Calculated properties

Calculations on monoclinic Ga3AsP2 (space group Cc) with PBE yield a density of 4.406 g/cm³, an avg. NN distance rNN of 2.398 Å, an a of 6.835 Å, a cell parameter along the b axis of 11.84 Å, a unit-cell parameter c of 6.834 Å and a lattice parameter β (conventional cell) of 109.4 °.
With PBEsol, we obtain for triclinic WCrMo2B16 (space group P-1) a density of 6.114 g/cm³, an avg. NN distance rNN of 1.847 Å, an a of 4.033 Å, a cell parameter along the b axis of 5.773 Å, a unit-cell parameter c of 8.020 Å and a mean bond length at the Cr site for 12-fold coordination of 2.211 Å.
With r2SCAN, we obtain for orthorhombic SnHfIn2Cu2O8 (space group Imm2) a density of 7.222 g/cm³, an avg. NN distance rNN of 2.044 Å, an a of 6.139 Å, a cell parameter along the b axis of 6.395 Å, a unit-cell parameter c of 9.158 Å and a mean bond length at the Sn site for 4-fold coordination of 2.036 Å.
With PBEsol, we obtain for Rb2N2O3Se2S (space group Pm) a density of 3.051 g/cm³, an avg. NN distance rNN of 1.771 Å, an a of 5.665 Å, a cell parameter along the b axis of 6.259 Å, a unit-cell parameter c of 6.745 Å and a lattice parameter β (conventional cell) of 96.06 °.
Calculations on SnTiO4 (space group Pmmm) with PBEsol yield a density of 5.658 g/cm³, an avg. NN distance rNN of 1.987 Å, an a of 3.072 Å, a cell parameter along the b axis of 6.631 Å, a unit-cell parameter c of 6.644 Å and a mean bond length at the Sn site for 6-fold coordination of 2.038 Å.
With PBEsol, we obtain for Mg4TeSSe2 (space group P2/m) a density of 4.115 g/cm³, an avg. NN distance rNN of 2.723 Å, a mean bond length at the S site for 6-fold coordination of 2.718 Å and a mean bond length at the Te site for 6-fold coordination of 2.819 Å.
With r2SCAN, we obtain for tetragonal NbTaLu2O8 (space group I-4m2) a density of 7.362 g/cm³, an avg. NN distance rNN of 1.909 Å, an a of 7.159 Å, a unit-cell parameter c of 6.617 Å, a mean bond length at the Nb site for 4-fold coordination of 1.842 Å and a mean bond length at the Ta site for 4-fold coordination of 1.849 Å.
With PBEsol, we obtain for rhombohedral Cd2SiGeO6 (space group R-3) a density of 7.135 g/cm³, an avg. NN distance rNN of 1.906 Å, an a of 5.177 Å, a unit-cell parameter c of 12.68 Å and a mean bond length at the Cd site for 3-fold coordination of 2.194 Å.
With PBE, we obtain for Sc3In2GaN6 (space group C2/m) a density of 6.097 g/cm³, an avg. NN distance rNN of 2.224 Å, an a of 10.21 Å, a cell parameter along the b axis of 4.540 Å, a unit-cell parameter c of 6.439 Å and a lattice parameter β (conventional cell) of 109.0 °.
Calculations on triclinic Ga3AlY2N6 (space group P1) with PBEsol yield a density of 5.339 g/cm³, an avg. NN distance rNN of 1.971 Å, an a of 5.193 Å, a cell parameter along the b axis of 5.841 Å, a unit-cell parameter c of 5.880 Å and a mean bond length at the Al site for 4-fold coordination of 1.894 Å.
Calculations on monoclinic TiHfZr2Ge4Si4 (space group C2) with r2SCAN yield a density of 6.767 g/cm³, an avg. NN distance rNN of 2.647 Å, an a of 8.945 Å, a cell parameter along the b axis of 8.723 Å, a unit-cell parameter c of 5.105 Å and a lattice parameter β (conventional cell) of 90.03 °.
With PBE, we obtain for orthorhombic ZnCdO2 (space group C222) a density of 6.036 g/cm³, an avg. NN distance rNN of 2.064 Å and a mean bond length at the Cd site for 4-fold coordination of 2.212 Å.
Calculations on trigonal Al4In2As3P3 (space group P3m1) with PBEsol yield a density of 3.904 g/cm³, an avg. NN distance rNN of 2.446 Å, an a of 4.020 Å, a unit-cell parameter c of 19.92 Å, a mean bond length at the As site for 4-fold coordination of 2.507 Å and a mean bond length at the P site for 4-fold coordination of 2.442 Å.
Calculations on Pt2Co2Cu11Ni (space group I4/mmm) with PBE yield a density of 10.67 g/cm³, an avg. NN distance rNN of 2.550 Å, an a of 5.194 Å, a unit-cell parameter c of 14.61 Å, a mean bond length at the Ni site for 12-fold coordination of 2.554 Å and a mean bond length at the Cu site for 12-fold coordination of 2.596 Å.
Calculations on tetragonal BiSr2Cs5Sb2 (space group I4mm) with PBE yield a density of 4.204 g/cm³, an avg. NN distance rNN of 3.783 Å, an a of 6.025 Å, a unit-cell parameter c of 28.12 Å, a mean bond length at the Sb site for 4-fold coordination of 3.749 Å and a mean bond length at the Bi site for 4-fold coordination of 3.463 Å.
With PBE, we obtain for MgCd2ZnSO3 (space group Pm) a density of 4.794 g/cm³, an avg. NN distance rNN of 2.114 Å, an a of 6.218 Å, a cell parameter along the b axis of 3.540 Å, a unit-cell parameter c of 6.290 Å and a lattice parameter β (conventional cell) of 99.24 °.
With PBE, we obtain for monoclinic Si3Ge3N8 (space group C2) a density of 4.614 g/cm³, an avg. NN distance rNN of 1.773 Å, an a of 9.430 Å, a cell parameter along the b axis of 6.686 Å, a unit-cell parameter c of 6.620 Å and a lattice parameter β (conventional cell) of 134.4 °.
Calculations on monoclinic AlGa3As4 (space group Pm) with PBEsol yield a density of 4.885 g/cm³, an avg. NN distance rNN of 2.451 Å, an a of 6.585 Å, a cell parameter along the b axis of 3.996 Å, a unit-cell parameter c of 6.921 Å and a lattice parameter β (conventional cell) of 90.02 °.
Calculations on Fe2Pd3Pt3 (space group Fmm2) with PBE yield a density of 14.30 g/cm³, an avg. NN distance rNN of 2.711 Å, an a of 5.504 Å, a cell parameter along the b axis of 7.670 Å, a unit-cell parameter c of 11.18 Å and a mean bond length at the Pd site for 12-fold coordination of 2.766 Å.
Calculations on monoclinic PbRuSr2O6 (space group C2/m) with PBE yield a density of 7.011 g/cm³, an avg. NN distance rNN of 2.176 Å, an a of 10.63 Å, a cell parameter along the b axis of 3.299 Å, a unit-cell parameter c of 7.829 Å and a lattice parameter β (conventional cell) of 90.16 °.
With PBEsol, we obtain for tetragonal InAl3 (space group I4/mmm) a density of 4.361 g/cm³, an avg. NN distance rNN of 2.926 Å, an a of 4.137 Å, a unit-cell parameter c of 8.710 Å, a mean bond length at the In site for 12-fold coordination of 2.978 Å and a mean bond length at the Al site for 12-fold coordination of 2.978 Å.
With PBEsol, we obtain for monoclinic Al5GaSb5As (space group Pm) a density of 4.372 g/cm³, an avg. NN distance rNN of 2.598 Å, an a of 7.445 Å, a cell parameter along the b axis of 4.305 Å, a unit-cell parameter c of 10.53 Å and a lattice parameter β (conventional cell) of 90.08 °.
With PBE, we obtain for monoclinic PdNi2CoGe2Si2 (space group Pm) a density of 7.394 g/cm³, an avg. NN distance rNN of 2.337 Å, an a of 5.441 Å, a cell parameter along the b axis of 3.349 Å, a unit-cell parameter c of 5.968 Å and a lattice parameter β (conventional cell) of 90.41 °.
With PBE, we obtain for L12 AlTi3 a density of 4.276 g/cm³, an avg. NN distance rNN of 2.861 Å, an a of 4.046 Å, a mean bond length at the Al site for 12-fold coordination of 2.861 Å and a mean bond length at the Ti site for 12-fold coordination of 2.861 Å. In experiments on AlTi3 (P63/mmc), the density is 4.2 g/cm³.
Calculations on orthorhombic Ag6CuLiO4 (space group I222) with PBE yield a density of 7.301 g/cm³, an avg. NN distance rNN of 2.101 Å, an a of 5.843 Å, a cell parameter along the b axis of 6.234 Å, a unit-cell parameter c of 9.761 Å and a mean bond length at the Li site for 4-fold coordination of 2.029 Å.
With PBE, we obtain for HfTiGe2O8 (space group Immm) a density of 6.418 g/cm³, an avg. NN distance rNN of 1.949 Å, an a of 5.986 Å, a cell parameter along the b axis of 6.521 Å, a unit-cell parameter c of 6.623 Å and a mean bond length at the Ti site for 6-fold coordination of 1.983 Å.
Calculations on rhombohedral Sn2SeS3 (space group R-3m) with PBE yield a density of 4.506 g/cm³, an avg. NN distance rNN of 2.628 Å, an a of 7.612 Å, a unit-cell parameter c of 18.18 Å, a mean bond length at the S site for 3-fold coordination of 2.610 Å and a mean bond length at the Se site for 3-fold coordination of 2.729 Å.
Calculations on monoclinic Zr2TiSiO8 (space group C2/m) with PBE yield a density of 4.784 g/cm³, an avg. NN distance rNN of 1.902 Å, an a of 9.297 Å, a cell parameter along the b axis of 6.154 Å, a unit-cell parameter c of 4.688 Å and a lattice parameter β (conventional cell) of 90.76 °.
Calculations on ZrTi3GaAl3 (space group Pm) with PBE yield a density of 4.730 g/cm³, an avg. NN distance rNN of 2.817 Å, an a of 5.754 Å, a cell parameter along the b axis of 2.889 Å, a unit-cell parameter c of 8.140 Å and a lattice parameter β (conventional cell) of 90.03 °.
With PBEsol, we obtain for HfNiAl (space group P-62m) a density of 9.618 g/cm³, an avg. NN distance rNN of 2.541 Å, an a of 6.812 Å, a unit-cell parameter c of 3.405 Å and a mean bond length at the Hf site for 11-fold coordination of 2.828 Å.
Calculations on monoclinic Ni2PdPtSi3Ge (space group Pm) with PBEsol yield a density of 8.776 g/cm³, an avg. NN distance rNN of 2.331 Å, an a of 5.366 Å, a cell parameter along the b axis of 3.469 Å, a unit-cell parameter c of 5.852 Å and a lattice parameter β (conventional cell) of 90.27 °.
With PBEsol, we obtain for monoclinic SnHfSe4 (space group Pc) a density of 7.361 g/cm³, an avg. NN distance rNN of 2.674 Å, an a of 6.106 Å, a cell parameter along the b axis of 6.680 Å, a unit-cell parameter c of 6.787 Å and a lattice parameter β (conventional cell) of 92.33 °.